Simulation summary

r²SCAN+rVV10 gives Cs2UHfS6 (space group R-3m) an E above hull of 12 meV/atom, a cohesive energy Ec of 4.89 eV/atom, a crystallographic density Dx of 5.15 g/cc and a heat of formation with spin-orbit effects included of -1.638 eV/atom.
r²SCAN gives Al9 Ir3 Mg2 (space group Cmcm, orthorhombic) a theoretical Eg of 0.00 eV.
r²SCAN+rVV10 predicts that K1 Se2 Y1 (space group R-3m, rhombohedral) has an avg. Bader vol. (K) of 21.2 Å³, an avg. Bader vol. (Y) of 15.3 Å³ and an avg. Bader vol. (Se) of 38.9 Å³.
r²SCAN gives Ba4LaPd3O12 (space group C2/m) a worst-axis resistivity scaling figure of merit ρ0 × λ of 161 ×10⁻¹⁶ Ω m² and a transport spin polarisation of -96 %.
r²SCAN predicts that Ba1 Ir1 Ru1 Si2 (space group I-4m2, tetragonal) has a L* (CIELAB colour) of 69, a CIE a* of 1, a yellowness (b*) of 3 and a C* of 3.
r²SCAN+U predicts that huntite-type SmFe3(BO3)4 has a m*_DOS (electrons) of 21 m₀, a Nc at 300 K of 2.3e+21 cm⁻³, a gap to the next-higher conduction band in the same spin channel of 0.00 eV, a mh* of 3.4 m₀, a mdh* of 3.4 m₀ and an effective valence band density of states (300 K) of 1.6e+20 cm⁻³.
r²SCAN+U predicts that MnSc2SnO6 (space group R3) has a total magnetic moment per atom of 0.00 μB per atom.
r²SCAN predicts that As1 Co2 Te1 (space group P-6m2, hexagonal) has a reflectivity for light of wavelength 450 nm of 44 %, a reflectivity for light of wavelength 550 nm of 58 %, a reflectivity for light of wavelength 633 nm of 59 % and a reflectivity for light of wavelength 650 nm of 59 %.
r²SCAN+rVV10 gives Ga1 In1 S2 Se1 (space group Cmc2_1, orthorhombic) an elastic stiffness C11 of 106 GPa, an elastic stiffness C12 of 19.8 GPa, an elastic stiffness C13 of 30.6 GPa, an elastic stiffness C22 of 38.7 GPa, an elastic stiffness C23 of 13.4 GPa and an elastic stiffness C33 of 125 GPa.
r²SCAN predicts that La3 Li1 S7 Si1 (space group P6_3, hexagonal) has a magnitude of e²qQ/h at the La site of 43.7 MHz, a highest zero-field quadrupole resonance frequency of the La nuclei of 8.42 MHz, a principal EFG component Vzz at the Si site of -0.96 ×10²¹ V/m² and an asymmetry parameter η of the Si EFG tensor of 0.00.
r²SCAN predicts that Ir2 Mn1 Ti3 (space group P4/mmm, tetragonal) has an average Bader charge of Ti of 1.42 e, an average Bader charge of Mn of -1.02 e and an average Bader charge of Ir of -1.62 e.
r²SCAN predicts that Al1 Hf1 Rh4 Zn2 (space group P4/mmm, tetragonal) has a shear modulus of elasticity of 93.6 GPa, a Young's modulus (Y) of 243 GPa, a transverse contraction ratio of 0.30, a crystallographic density Dx of 11 g/cc, a modulus of hydrostatic compression of 203 GPa and an A^U of 0.13.